third transition state in the aqueous cleavage of the Zr-O bond of ZrF3-OSi(OH)3 (a cluster model of a silicate of Zr) by HF2⁻, 3 further explicit waters, etchant at 1 mol/L, a path on which the metal first binds the new group; at this point: H transfer by ωB97M-V/SMD//B3LYP-D4 => Zr–O(leaving group) Wiberg bond index 0.37, intrinsic atomic orbital (IAO) charge on the Zr center 1.89 e, intrinsic atomic orbital (IAO) charge of the departing oxygen -0.92 e
the first transition state in the aqueous cleavage of the Zr-O bond of Zr(OH)F2-OZr(OH)3 (a cluster model of ZrO2) by HF with H3O⁺, 3 further explicit waters, etchant at 1 mol/L, its parts already together, a path on which the metal first binds the new group; at this point: Zr-F forms by ωB97M-V/SMD//B3LYP-D4 => Zr–O(leaving group) Wiberg bond index 0.95, intrinsic atomic orbital (IAO) charge on the Zr center 1.84 e, intrinsic atomic orbital (IAO) charge of the departing oxygen -0.79 e, forming-bond Zr–F Wiberg index 0.17